At the scalar-relativistic CCSD(T) level, an isolated pair of neutral Cr and Sr atoms (lowest electronic state found, classical scattering by the repulsive part of the potential, by centre-of-mass energy) (remark: not checked against measurements; less sure, as one determinant describes the pair poorly) shows a diffusion cross section at 100 eV of 3.93 Å², a diffusion cross section at 300 eV of 2.43 Å², a diffusion cross section at 1000 eV of 1.31 Å² and a diffusion cross section at 3000 eV of 0.651 Å².
At the scalar-relativistic PBE0 level, an isolated pair of neutral Xe and Hg atoms (lowest electronic state found, classical scattering by the repulsive part of the potential, by centre-of-mass energy) (remark: not checked against measurements) shows a diffusion cross section at 100 eV of 6.11 Å², a diffusion cross section at 300 eV of 3.99 Å², a diffusion cross section at 1000 eV of 2.33 Å² and a diffusion cross section at 3000 eV of 1.30 Å².
At the scalar-relativistic Hartree-Fock level, the Al–Y pair (neutral atoms, isolated) (lowest electronic state found, classical scattering by the repulsive part of the potential, by centre-of-mass energy) (remark: not checked against measurements) shows a diffusion cross section at 100 eV of 3.98 Å², a diffusion cross section at 300 eV of 2.19 Å², a diffusion cross section at 1000 eV of 1.04 Å² and a diffusion cross section at 3000 eV of 0.482 Å².
At the scalar-relativistic ωB97M-V level, the Sc–Zn pair (neutral atoms, isolated) (lowest electronic state found, classical scattering by the repulsive part of the potential, by centre-of-mass energy) (remark: not checked against measurements) shows a diffusion cross section at 100 eV of 3.47 Å², a diffusion cross section at 300 eV of 2.02 Å², a diffusion cross section at 1000 eV of 1.05 Å² and a diffusion cross section at 3000 eV of 0.532 Å².
According to scalar-relativistic r2SCAN, an isolated pair of neutral Fe and In atoms (lowest electronic state found, classical scattering by the repulsive part of the potential, by centre-of-mass energy) (remark: not checked against measurements) has a diffusion cross section at 100 eV of 4.39 Å², a diffusion cross section at 300 eV of 2.70 Å², a diffusion cross section at 1000 eV of 1.44 Å² and a diffusion cross section at 3000 eV of 0.771 Å².
At the scalar-relativistic MP2 level, the Pd–Sn pair (neutral atoms, isolated) (lowest electronic state found, classical scattering by the repulsive part of the potential, by centre-of-mass energy) (remark: not checked against measurements) shows a diffusion cross section at 100 eV of 5.31 Å², a diffusion cross section at 300 eV of 3.47 Å² and a diffusion cross section at 1000 eV of 1.94 Å².
At the scalar-relativistic r2SCAN level, the Fe–Ge pair (neutral atoms, isolated) (lowest electronic state found, classical scattering by the repulsive part of the potential, by centre-of-mass energy) (remark: not checked against measurements) shows a diffusion cross section at 100 eV of 3.59 Å², a diffusion cross section at 300 eV of 2.24 Å², a diffusion cross section at 1000 eV of 1.17 Å² and a diffusion cross section at 3000 eV of 0.594 Å².
According to scalar-relativistic LDA, the Fe–Nb pair (neutral atoms, isolated) (lowest electronic state found, classical scattering by the repulsive part of the potential, by centre-of-mass energy) (remark: not checked against measurements) has a diffusion cross section at 100 eV of 3.44 Å², a diffusion cross section at 300 eV of 2.29 Å², a diffusion cross section at 1000 eV of 1.34 Å² and a diffusion cross section at 3000 eV of 0.704 Å².